FeCsF4 (P4/nmm)
functional: SCAN
remark: not the ground state
max. atomic spin moment ms: 4.303 Bohr magnetons

RuCs4O4 (I4/m)
functional: DFT-HSE06
remark: not the ground state
max. atomic spin moment ms: 1.176 Bohr magnetons

two-layer pseudowollastonite (CaSiO3) (C2/c), Hf substituting for Ca (site 2 of 2), 1 in 6
functional: DFT-HSE06
remark: doubtful: two programs disagree under PBEsol
max. atomic spin moment ms: 0.628 Bohr magnetons

manganese disulfide, 2D form
functional: optB86b-vdW+U
max. atomic spin moment ms: 3.627 Bohr magnetons